DFT results

Task: estimate the one-shot HSE06 on r2SCAN+rVV10 orbitals and geometries result for a freestanding Hf₀.₅Zr₀.₅O₂ membrane with (112) faces and 8 cation layers, derived from the tetragonal P42/nmc polymorph (indexed with a = 3.6 Å, b = 3.6 Å, c = 5.2 Å, alternating Hf/Zr layers, coverage of 3 HCl per 37 Å² surface cell on each side) (remark: not checked against measurements; it may have no barrier to the lower form; sensitive to the arrangement of H; only metastable; the k-mesh can miss a band edge).
Answer: electron affinity from the bulk CBM, averaged over both surfaces 3.81 eV

Task: estimate the harmonic transition-state theory on RPBE//rev-vdW-DF2 result for *CH₃CCHC → *CH₂CCHC + *H on the Ni/Si-terminated NiSi(111) facet.
Answer: decadic logarithm of the forward rate coefficient in s⁻¹ at 200 °C -3.3, decadic logarithm of the forward rate coefficient in s⁻¹ at 300 °C -0.7, decadic logarithm of the forward rate coefficient in s⁻¹ at 400 °C 1.2 and log10 of the reverse rate constant in s⁻¹ at 300 °C, per site at unit coverages 2.9

Task: estimate the LC-ωPBE-D3(BJ)/SMD//B3LYP-D4 with no outer waters and a literature proton hydration energy result for the aqueous equilibrium C2H6O2 ⇌ C2H5O2⁻ + H⁺ (ligand, in any protonation state: ethylene glycol) (remark: the same calculation in ωB97M-V/SMD missed its lab check; the method's mean absolute error on like measurements is 3.8 log units).
Answer: acid dissociation exponent at 25 °C 25.1

Task: estimate the HISS + transition-state theory with r2SCAN prefactors result for interstitial hydrogen in amorphous gallium zinc oxide (Ga:Zn = 1:1) (sample #3, 162 atoms) (remark: a learned potential made the glass; the activation energy is too high, to judge by measurements).
Answer: log10 defect diffusivity (cm²/s), 100 °C, EF at conduction band minimum, trapping at q = -1 -29.8, log10 defect diffusivity (cm²/s), 200 °C, EF at conduction band minimum, trapping at q = -1 -23.5, log10 defect diffusivity (cm²/s), 300 °C, EF at conduction band minimum, trapping at q = -1 -19.5 and log10 defect diffusivity (cm²/s), 400 °C, EF at conduction band minimum, trapping at q = -1 -16.6

Q: What does ωB97X-D3(BJ) give for gaseous Fe(allyl)2⁻ (quartet, anion of: bis(allyl)iron) (remark: a ground state's spin is unsure)?
A: The zero-point energy is 3.691 eV.

Q: What does r2SCAN + T-matrix and Boltzmann transport give for a Ge atom occupying a P lattice site (Ge(P)) in InP (defects of charge -1 at 1 × 10²⁰ cm⁻³, no scattering by free electrons or holes) (remark: this method missed its lab check on dopants that give free carriers)?
A: The mean phonon-defect scattering rate at 0.5 THz (mass perturbation only) is 0.0069 ns⁻¹, the mean phonon-defect scattering rate at 1 THz (mass perturbation only) is 0.16 ns⁻¹, the mean phonon-defect scattering rate at 1.5 THz (mass perturbation only) is 1.8 ns⁻¹, the mean phonon-defect scattering rate at 2 THz (mass perturbation only) is 5.5 ns⁻¹ and the mean phonon-defect scattering rate at 3 THz (mass perturbation only) is 2.5 ns⁻¹.

Task: estimate the r2SCAN on r2SCAN+rVV10 geometries result for a surface Al atom (bonded to 6 Ru and 4 Al, and to Cl of the adsorbate; level with the adsorbate-free surface's top heavy atom) beside reacted AlMeCl2 (split into CH3AlCl (on Ru) and Cl (on Al and Ru)) on clean RuAl(110) slab (coverage 1.00 × 10¹⁴ cm⁻²) (remark: other products may be lower).
Answer: atoms-in-molecules (AIM) charge on Al in the ground state 1.93 e and atoms-in-molecules (AIM) charge on Al with the core vacancy present and its charge counted 0.51 e

Task: estimate the RPA+rSE@PBEsol//r2SCAN+rVV10 result for AlCl₃ adsorbed on F-terminated Si(111), with one F on each top Si atom (associative (non-dissociative) adsorption at 0.87 nm⁻²) (remark: not checked against measurements; an idealized termination; counts from the monomer, though the vapour can be largely dimers).
Answer: E_slab+ads − E_slab − E_ads,free -0.54 eV

Q: What does PBEsol ΔSCF on r2SCAN+rVV10 geometries give for an N atom (bonded to N and 2 Ti of the surface) of reacted NF3 (split into N (on N and Ti) and 3 × F (on Ti)) on bare TiN(100) (coverage 0.86 per nm²) (remark: its lab check passed, but had no case like this; other products may be lower)?
A: The binding energy Eb of the nitrogen 1s level with respect to the Fermi energy after calibration to one experimental line is 397.19 eV and the nitrogen 1s core-electron binding energy shift (ΔCEBE) from the same level in the substrate is -0.24 eV.

Q: What does optB88-vdW//rev-vdW-DF2 give for the fragmentation of adsorbed Al(C₂H₅)₂(CH₃) into Al(C₂H₅)(CH₃) and C₂H₅ adspecies on Al-terminated Al₃Ta(110) (remark: the same calculation in rev-vdW-DF2 missed its lab check)?
A: The reaction barrier measured from the adsorbed reactant is 0.23 eV and the energy of the activated complex relative to the reactant in the gas phase is -1.08 eV.

Task: estimate the HSE06 on r2SCAN geometries result for an O atom (bonded to 1 Ga and 3 Zn; 3.22 Å from the defect) at interstitial H (charge +1; as a hydroxyl; nearest metals Zn at 2.4 Å, Zn at 2.5 Å, Zn at 2.5 Å, Zn at 2.6 Å and Zn at 2.6 Å) in a-GaZnO (Ga:Zn = 1:5) (remark: such values missed their lab check; a learned potential made the glass; the sign means little, as η is near 1).
Answer: ¹⁷O quadrupolar coupling constant C_Q -2.10 MHz

Q: What does HSE06 ΔSCF on r2SCAN+rVV10 geometries give for an F atom (bonded to C; one of 3 alike) of intact adsorbed CF3COOH on hydroxylated (-111) surface of monoclinic HfO₂ with 2.3 terminal and 2.3 bridging OH groups per nm² (coverage 0.76 × 10¹⁴ cm⁻²) (remark: not checked against measurements; at best metastable, as a reacted form is lower; a bond of the surface opens)?
A: The EB(F 1s) − EB(F 1s, F bonded to C in CF₃COOH gas) is -1.93 eV.

Task: estimate the PBEsol on r2SCAN geometries result for Pb on Al's site at the top of the slip by 1/6[11-2] on (111) in Al (space group Fm-3m) (remark: not checked against measurements).
Answer: ΔE_seg (site adjacent to the fault plane, nearest position, negative = segregation favored) -0.203 eV

Task: estimate the harmonic transition-state theory on RPBE//rev-vdW-DF2 result for *AlH₃Cl → *AlH₂Cl + *H on the Al/Co-terminated CoAl(110) facet (remark: the barrier may be too low, as DFT didn't follow the whole path).
Answer: decadic logarithm of the forward rate coefficient in s⁻¹ at 200 °C 13.0, decadic logarithm of the forward rate coefficient in s⁻¹ at 300 °C 13.1, decadic logarithm of the forward rate coefficient in s⁻¹ at 400 °C 13.1 and log10 of the reverse rate constant in s⁻¹ at 300 °C, per site at unit coverages 3.9

Q: What does HSE06 on r2SCAN+rVV10 geometries give for t-ZrO₂:Sr (P42/nmc) with 6.25% Sr on the cation sublattice and 3.12% charge-compensating V_O on the O sublattice (εxx = εyy = 0% referred to the polar phase's (111) plane, this phase's own lowest-energy orientation, one SQS realization, Zr₃₀Sr₂O₆₂) (remark: not checked against measurements)?
A: The calculated bandgap (counting any defect levels) is 5.65 eV.

Task: estimate the DD-PBE0 result for interstitial H in amorphous In-Ga-Zn oxide (In:Ga:Zn = 10:1:1) (177-atom sample no. 5, Fermi level at the conduction band minimum, against ½H2) (remark: a learned potential made the glass; not checked against measurements; includes a lasting rearrangement of the glass).
Answer: formation energy of the charge -1 defect at its most stable site as an OH group with two electrons trapped alongside -0.01 eV